{"compound": "orthorhombic Ag2HgSnSe2Te2", "space_group": "Fmm2", "system": "Bi substitutional on Hg, 1 in every 4 substituted", "method": "mBEEF", "density of states within about 0.4 eV of the Fermi level [states/eV per atom]": 0.144}
{"compound": "hexagonal Sc3RuGa2Zn3", "space_group": "P-62m", "method": "HISS", "density of states within about 0.4 eV of the Fermi level [states/eV per atom]": 0.571}
{"compound": "A15 Nb3Si", "space_group": "Pm-3n", "method": "mBEEF", "density of states within about 0.4 eV of the Fermi level [states/eV per atom]": 1.033}
{"compound": "trigonal Nb3WMn8", "space_group": "P3m1", "system": "Cu substitutional on Mn (site 2 of 4), 1 in every 24 substituted", "method": "WC", "density of states within about 0.4 eV of the Fermi level [states/eV per atom]": 1.335}
{"compound": "rhombohedral Pd3Pb2Se2", "space_group": "R-3m", "system": "Sn substitutional on Pb (6-fold site), 1 in every 8 substituted", "method": "TM", "density of states within about 0.4 eV of the Fermi level [states/eV per atom]": 0.385}
{"compound": "Ca2MnPd9", "space_group": "P4/mmm", "system": "neutral Pd-on-Ca antisite, 24-atom cell", "method": "DFT (r2SCAN)", "density of states within about 0.4 eV of the Fermi level [states/eV per atom]": 0.814, "spin polarisation near the Fermi level [%]": -9.76, "net spin moment of the cell [μB]": 11.04, "largest spin moment on one atom [μB]": 4.322}
{"compound": "orthorhombic La2Pd3AuP4", "space_group": "C222", "system": "Se substitutional on P (site 2 of 3), 1 in every 12 substituted", "method": "DFT (r2SCAN)", "density of states within about 0.4 eV of the Fermi level [states/eV per atom]": 0.364}
{"compound": "monoclinic Sr3Pt7Au2", "space_group": "C2/m", "system": "Ag substitutional on Au, 1 in every 6 substituted", "method": "DFT (r2SCAN)", "density of states within about 0.4 eV of the Fermi level [states/eV per atom]": 0.485}
{"compound": "hexagonal Fe2Co3", "space_group": "P-6m2", "method": "rMS-RPBEl", "density of states within about 0.4 eV of the Fermi level [states/eV per atom]": 0.976, "spin polarisation near the Fermi level [%]": -66.37, "largest spin moment on one atom [μB]": 2.625}
{"compound": "rhombohedral Pd3Bi3Sb", "space_group": "R-3", "system": "As substitutional on Bi, 1 in every 12 substituted", "method": "DFT (PBEsol)", "density of states within about 0.4 eV of the Fermi level [states/eV per atom]": 0.474}
{"compound": "tetragonal BaCaTa2O6", "space_group": "P4/mmm", "method": "DFT (r2SCAN)", "density of states within about 0.4 eV of the Fermi level [states/eV per atom]": 0.255}
{"compound": "trigonal LuRhSn", "space_group": "P31m", "system": "neutral Rh on the Sn site, calculated in a cell of 27 atoms", "method": "optB88-vdW", "density of states within about 0.4 eV of the Fermi level [states/eV per atom]": 0.570}
{"compound": "monoclinic Co3PdNi6", "space_group": "P2_1/m", "method": "hybrid DFT (HSE06)", "density of states within about 0.4 eV of the Fermi level [states/eV per atom]": 0.350, "spin polarisation near the Fermi level [%]": -37.67, "largest spin moment on one atom [μB]": 2.170}
{"compound": "Pb3CdSn2Te6", "space_group": "Pm", "system": "neutral Sn vacancy (site 1 of 2), 24-atom cell", "method": "DFT (r2SCAN)", "density of states within about 0.4 eV of the Fermi level [states/eV per atom]": 0.233}
{"compound": "orthorhombic Mo3W5Cr", "space_group": "Imm2", "method": "DFT-LDA", "density of states within about 0.4 eV of the Fermi level [states/eV per atom]": 0.607}
{"compound": "monoclinic W5Mo7", "space_group": "C2/m", "system": "Mn substitutional on W (next to 6 Mo and 2 W), 1 in every 15 substituted", "method": "DFT (r2SCAN)", "density of states within about 0.4 eV of the Fermi level [states/eV per atom]": 0.516, "spin polarisation near the Fermi level [%]": 6.10, "largest spin moment on one atom [μB]": 3.388}
{"compound": "Hf3Zr3RhSb2", "space_group": "P31m", "method": "DFT (PBEsol)", "density of states within about 0.4 eV of the Fermi level [states/eV per atom]": 0.742}
{"compound": "Zr3Al2O", "space_group": "P4132", "system": "Cl substituting for O, 1 in 4", "method": "WC", "density of states within about 0.4 eV of the Fermi level [states/eV per atom]": 0.478}
{"compound": "cubic Ba4Cu3O6Se", "space_group": "Im-3m", "method": "DFT (r2SCAN)", "density of states within about 0.4 eV of the Fermi level [states/eV per atom]": 0.158}
{"compound": "Y3ZnGa3Ge2", "space_group": "P31m", "system": "neutral Y vacancy, 27-atom cell", "method": "vdW-DF3-opt2", "density of states within about 0.4 eV of the Fermi level [states/eV per atom]": 0.387}
{"compound": "Ag5Cu2", "space_group": "I4/mmm", "system": "Mg substituting for Ag (site 3 of 3), 1 in 25", "method": "r²SCAN+D4", "density of states within about 0.4 eV of the Fermi level [states/eV per atom]": 0.272}
{"compound": "YPd4Ga8", "space_group": "C2/m", "method": "HSE12s", "density of states within about 0.4 eV of the Fermi level [states/eV per atom]": 0.260}
{"compound": "rhombohedral In3Se2S2", "space_group": "R3m", "method": "DFT-LDA", "density of states within about 0.4 eV of the Fermi level [states/eV per atom]": 0.320}
{"compound": "tetragonal Nb5Te4", "space_group": "I4/m", "system": "I substitutional on Te, 1 in every 12 substituted", "method": "r²SCAN+SOC", "remark": "doubtful: the average over energy may be far from the value at the Fermi level itself, and can even change the other way", "density of states within about 0.4 eV of the Fermi level [states/eV per atom]": 0.435}
{"compound": "monoclinic Hf3VS8", "space_group": "P2/m", "system": "Nb substitutional on Hf (site 1 of 3), 1 in every 6 substituted", "method": "TM", "density of states within about 0.4 eV of the Fermi level [states/eV per atom]": 0.356, "spin polarisation near the Fermi level [%]": 55.24, "net spin moment of the cell [μB]": 2.309, "largest spin moment on one atom [μB]": 1.206}
{"compound": "cubic ScNi2Ga", "space_group": "Fm-3m", "system": "neutral Ni on the Sc site, calculated in a cell of 32 atoms", "method": "DFT (PBEsol)", "density of states within about 0.4 eV of the Fermi level [states/eV per atom]": 0.660}
{"compound": "Ge9S9AsSe8", "system": "free-standing 2D crystal, middle impurity pair", "method": "DFT (PBEsol)", "density of states within about 0.4 eV of the Fermi level [states/eV per atom]": 0.130}
{"compound": "monoclinic MnCoFe4Pt2Pd2Ni2", "space_group": "Pm", "method": "hybrid DFT (HSE06)", "density of states within about 0.4 eV of the Fermi level [states/eV per atom]": 0.330, "spin polarisation near the Fermi level [%]": -31.73, "largest spin moment on one atom [μB]": 3.929}
{"compound": "orthorhombic Pd5In2Ge", "space_group": "Pbam", "method": "v2-sregTM", "density of states within about 0.4 eV of the Fermi level [states/eV per atom]": 0.362}
{"compound": "monoclinic CoPt2Al4", "space_group": "C2/m", "method": "r²SCAN+rVV10", "density of states within about 0.4 eV of the Fermi level [states/eV per atom]": 0.203}
{"compound": "tetragonal CaPt4Si2", "space_group": "P4_2/mnm", "method": "DFT (r2SCAN)", "density of states within about 0.4 eV of the Fermi level [states/eV per atom]": 0.401}
{"compound": "orthorhombic Ti4Pt2Si3Ge", "space_group": "Amm2", "method": "DFT (PBEsol)", "density of states within about 0.4 eV of the Fermi level [states/eV per atom]": 0.622, "shear modulus (Hill average) [GPa]": 99.42, "Young's modulus (Hill average) [GPa]": 251.3, "highest zone-centre vibration of the computed cell [cm⁻¹]": 468.9, "energy of mixing from Ti2PtSi2 and Ti2PtGe2 in the P4/mbm structure [meV/atom]": 1.284, "Poisson's ratio (Hill average)": 0.264}